{"compound": "Sn4BiAs2", "space_group": "P1", "method": "PBEsol", "formation energy [eV per atom]": 0.02}
{"compound": "ordered Mg0.25Zn0.5Hg0.25Se", "space_group": "Fmm2", "method": "PBEsol", "energy relative to the I-4 order [meV/atom]": 6.635}